Simulation summary

[DFT (PBEsol)] Sb2SO6 (C2/c, monoclinic): lowest Γ-point phonon frequency excluding acoustic modes (imaginary reported as negative) = 56.02 1/cm, ⟨ε∞⟩ = 4.777, long-wavelength index of refraction (isotropic average) = 2.186
[vdW-DF2] NiV3Ti2 (R-3m, rhombohedral): formation enthalpy = -0.12 eV atom⁻¹
[HSE06 hybrid DFT] SnPdF6 (R-3m, rhombohedral), lattice parameters set to PdPbF6 values: calculated energy gap = 2.50 eV
[DD-PBE0] AlScMgO4 (R3m, rhombohedral): calculated energy gap = 7.03 eV